First-principles data

formula	space group	system	theory	surface energy [J/m2]
Y$_{2}$Ge$_{3}$N$_{4}$O$_{3}$	P-42$_{1}$m	(100)-oriented surface, 7.8-Å-thick slab	r²SCAN+D3(BJ)	2.27